DFT results

Task: estimate the r²SCAN result for Sb<sub>3</sub>TeSe (P2/m).
Answer: mean distance from Te to its 6 nearest neighbours 3.238 Å and mean distance from Se to its 6 nearest neighbours 3.232 Å

Task: estimate the LDA+U result for K<sub>2</sub>PuCl<sub>6</sub> (C2/m).
Answer: calculated band gap 1.88 eV

Task: estimate the r2SCAN-L result for the Be<sub>Al</sub> defect in L12 Pt<sub>3</sub>Al (1 in every 8 substituted) (remark: doubtful: it includes the strain energy of another functional's geometry).
Answer: substitution energy 1.80 eV

Task: estimate the r²SCAN result for Hf substituting for Ta in TaNbCo3Cu (R3m) (1 in 4).
Answer: density of states within about 0.4 eV of the Fermi level 1.219 states/eV per atom

Task: estimate the BEEF-vdW result for ScPtNiGa(11-20) surface (P-6m2) (slab thickness = 4.1 Å).
Answer: work function 4.48 eV

Task: estimate the PET-OMat-S (machine-learned potential) result for MoNiAu2 (P4mm).
Answer: formation energy 0.06 eV per atom

Q: What does r²SCAN give for N substituting for S (site 6 of 7) in MgZn7S7Se (P3m1) (1 in 21)?
A: The lattice constant a is 3.824 Å, the lattice constant c is 25.16 Å, the mean distance from the doped site to its 4 nearest neighbours is 1.975 Å and the change in volume per atom is -2.015 %.

Task: estimate the WC result for a neutral Na vacancy in K2NaI3 (Immm) (30-atom cell, from the pure elements) (remark: doubtful: it includes the strain energy of another functional's geometry).
Answer: formation energy 3.73 eV

Task: estimate the BEEF-vdW result for Mn<sub>3</sub>FePt<sub>2</sub>Al<sub>6</sub> (I4mm) (remark: doubtful: it includes the strain energy of another functional's geometry).
Answer: energy of mixing from Fe2PtAl3 and Mn2PtAl3 in the P4/mmm structure 3.150 meV/atom

Task: estimate the PBEsol result for the In<sub>Ga</sub> defect in V<sub>3</sub>Ga<sub>2</sub>C (P4<sub>1</sub>32) (1 in every 8 substituted).
Answer: substitution energy 1.40 eV

Task: estimate the PBEsol result for KCaAs (P4/nmm).
Answer: electron effective mass 0.24 electron masses

Q: What does PBEsol give for ZrCo<sub>6</sub>Si<sub>6</sub> (P6/mmm)?
A: The density of states within about 0.4 eV of the Fermi level is 0.639 states/eV per atom, the shear modulus (Hill average) is 139.8 GPa, the Young's modulus (Hill average) is 346.3 GPa, the elastic constant C11 is 386.9 GPa, the elastic constant C12 is 108.7 GPa and the elastic constant C13 is 124.3 GPa.